Calculated properties

Compound  Case  Functional  Remark  Substrate-clamped piezoelectric constant d33,f in the out-of-plane direction [pm/V]
polar orthorhombic (Pca21) HfO2 with Ce on 6.25% of the cation sites  (111) film at 0% biaxial strain, one quasi-random Hf30Ce2O64 cell, single domain, axis 1 the long one and 3 along the polarization as counted from fluorite  r2SCAN+rVV10  not checked against measurements  -2.26
wurtzite AlN doped with Si (6.25% of cation sites), charge-compensated by cation vacancies (2.08% of cation sites)  (0001) film at 0% biaxial strain, one quasi-random Al44Si3N48 cell, single domain  DFT-PBEsol  the same calculation in r2SCAN+rVV10 missed its lab check  4.66
wurtzite GaN  (0001) film at 0% biaxial strain, single domain  r2SCAN+rVV10  not checked against measurements  1.96
wurtzite ZnO containing 25 at.% beryllium relative to total cations  (0001) film at +3% biaxial strain, one quasi-random Zn36Be12O48 cell, single domain  DFT-PBEsol  the same calculation in r2SCAN+rVV10 missed its lab check  8.45
wurtzite AlN containing 16.7 at.% gadolinium relative to total cations  (0001) film at -2% biaxial strain, one quasi-random Al40Gd8N48 cell, single domain  r2SCAN+rVV10  this method missed its lab check  3.52
wurtzite AlN containing 33.3 at.% lanthanum relative to total cations  (0001) film at +1% biaxial strain, one quasi-random Al32La16N48 cell, single domain  DFT (LDA)  the same calculation in r2SCAN+rVV10 missed its lab check  6.47
wurtzite Al0.67Sc0.33N containing 8.33 at.% gallium relative to total cations  (0001) film at -1% biaxial strain, one quasi-random Al28Sc16Ga4N48 cell, single domain  DFT-r2SCAN  the same calculation in r2SCAN+rVV10 missed its lab check  8.25
wurtzite Al0.75Sc0.25N with B on 8.33% of the cation sites  (0001) film at -3% biaxial strain, one quasi-random Al32Sc12B4N48 cell, single domain  DFT-PBEsol  the same calculation in r2SCAN+rVV10 missed its lab check  5.52
Mg and Ti co-doped wurtzite GaN (16.7% and 16.7% of cation sites, respectively)  (0001) film at -2% biaxial strain, one quasi-random Ga32Mg8Ti8N48 cell, single domain  DFT (LDA)  the same calculation in r2SCAN+rVV10 missed its lab check  2.37
polar orthorhombic (Pca21) HfO2 with Ca on 3.12% of the cation sites and compensating vacancies on 1.56% of the O sites  (001) film at +1% biaxial strain, one quasi-random Hf31CaO63 cell, single domain, axis 1 the long one and 3 along the polarization as counted from fluorite  r2SCAN+rVV10  not checked against measurements  -4.19
polar orthorhombic (Pca21) Hf0.5Zr0.5O2 with Mg on 6.25% of the cation sites and compensating vacancies on 3.12% of the O sites  (111) film at +2% biaxial strain, one quasi-random Hf15Zr15Mg2O62 cell, single domain, axis 1 the long one and 3 along the polarization as counted from fluorite  r2SCAN+rVV10  not checked against measurements  3.91
HfO2 (Pca2₁)  (101) film at +1% biaxial strain, single domain, axis 1 the long one and 3 along the polarization as counted from fluorite  r2SCAN+rVV10  not checked against measurements  -2.85